layer of atomic H on the stepped Ir(211) surface, 9.6 H atoms/nm² / rev-vdW-DF2 (remark: this method missed its lab check on pure metals) / mean adsorption energy per H atom (H taken from gaseous ½ H2, negative if exothermic) -0.65 eV
a layer of atomic H on the Cu(111) surface, 9.9 H atoms/nm² / rev-vdW-DF2 (remark: this method missed its lab check on pure metals) / mean adsorption energy per H atom (H taken from gaseous ½ H2, negative if exothermic) -0.20 eV
layer of atomic H on the Si-terminated tetragonal WSi2(112) surface, 9.7 H atoms/nm² / BEEF-vdW on rescaled rev-vdW-DF2 geometries (remark: the same calculation in rev-vdW-DF2 missed its lab check on pure metals) / mean adsorption energy per H atom (H taken from gaseous ½ H2, negative if exothermic) -0.34 eV
a layer of atomic H on the Al-terminated θ-CuAl2(001) surface, 9.6 H atoms/nm² / r²SCAN+rVV10 on rescaled rev-vdW-DF2 geometries (remark: the same calculation in rev-vdW-DF2 missed its lab check on pure metals) / mean adsorption energy per H atom (H taken from gaseous ½ H2, negative if exothermic) -0.11 eV
layer of atomic H on the Al/Ir-terminated IrAl(110) surface, 9.8 H atoms/nm² / r²SCAN+rVV10 on rescaled rev-vdW-DF2 geometries (remark: the same calculation in rev-vdW-DF2 missed its lab check on pure metals) / mean adsorption energy per H atom (H taken from gaseous ½ H2, negative if exothermic) -0.70 eV
a layer of atomic H on the Rh(111) surface, 10.6 H atoms/nm² / BEEF-vdW on rescaled rev-vdW-DF2 geometries (remark: the same calculation in rev-vdW-DF2 missed its lab check on pure metals) / mean adsorption energy per H atom (H taken from gaseous ½ H2, negative if exothermic) -0.29 eV
a layer of atomic H on the Si-terminated C54-TiSi2(111) surface, axes a < b < c, 10.3 H atoms/nm² / RPBE on rescaled rev-vdW-DF2 geometries (remark: the same calculation in rev-vdW-DF2 missed its lab check on pure metals; the clean surface is partly reconstructed; the layer reconstructs the surface, and other reconstructions may be lower) / mean adsorption energy per H atom (H taken from gaseous ½ H2, negative if exothermic) -0.04 eV
a layer of atomic H on the Al/Rh-terminated RhAl(110) surface, 10.6 H atoms/nm² / r²SCAN+rVV10 on rescaled rev-vdW-DF2 geometries (remark: the same calculation in rev-vdW-DF2 missed its lab check on pure metals) / mean adsorption energy per H atom (H taken from gaseous ½ H2, negative if exothermic) -0.42 eV
layer of atomic H on the Co/Si-terminated CoSi(100) surface, 10.3 H atoms/nm² / RPBE on rescaled rev-vdW-DF2 geometries (remark: the same calculation in rev-vdW-DF2 missed its lab check on pure metals; the clean slab may be magnetic; metastable, as a structure with two adatoms bonded lies lower) / mean adsorption energy per H atom (H taken from gaseous ½ H2, negative if exothermic) -0.11 eV
layer of atomic H on the Ni/Si-terminated NiSi(111) surface, axes b < a < c, 10.4 H atoms/nm² / r²SCAN+rVV10 on rescaled rev-vdW-DF2 geometries (remark: the same calculation in rev-vdW-DF2 missed its lab check on pure metals; metastable, as a structure with two adatoms bonded lies lower) / mean adsorption energy per H atom (H taken from gaseous ½ H2, negative if exothermic) -0.30 eV
a layer of atomic H on the Si-terminated CoSi2(111) surface, 10.1 H atoms/nm² / BEEF-vdW on rescaled rev-vdW-DF2 geometries (remark: the same calculation in rev-vdW-DF2 missed its lab check on pure metals; the thin clean slab is slightly more stable with its upper planes slid) / mean adsorption energy per H atom (H taken from gaseous ½ H2, negative if exothermic) -0.15 eV
layer of atomic H on the Ru(0001) surface, 10.5 H atoms/nm² / r²SCAN+rVV10 on rescaled rev-vdW-DF2 geometries (remark: the same calculation in rev-vdW-DF2 missed its lab check on pure metals; metastable, as a structure with another adatom moved lies lower) / mean adsorption energy per H atom (H taken from gaseous ½ H2, negative if exothermic) -0.63 eV